DFT results

r2SCAN gives the Σ5 (110)/(7-10)[001] asymmetric tilt grain boundary in bcc Fe (remark: r2SCAN probably overstates its magnetism) a largest cavity radius, center to nearest nucleus of 1.98 Å.
r2SCAN gives the Σ59 (553)[1-10] symmetric tilt grain boundary in rock-salt TiN a largest cavity radius, center to nearest nucleus of 2.06 Å.